Simulation summary

transition-state theory on ωB97M-V//r2SCAN+rVV10 predicts that tricarbonyl(1,3-cyclohexadiene)ruthenium adsorbed on a full inhibitor layer of (dimethylamino)trimethylsilane (bound by SiMe3(NMe2) + H* → SiC3H9* + C2H7N; 0.7 per nm²) on methylated amorphous SiO2 with 2.8 × 10¹⁴ Si-CH3/cm² and 1.4 × 10¹⁴ OH/cm² (SiOCH model) (1.45 nm² cell, gas at 10 Pa) (remark: not checked against measurements; one patch of a glass that a learned potential made; the slab may have a lower form; with estimated vibrations) has a log10 of the equilibrium fractional coverage by the intact molecule, ignoring reactions (250 °C) of -8.2.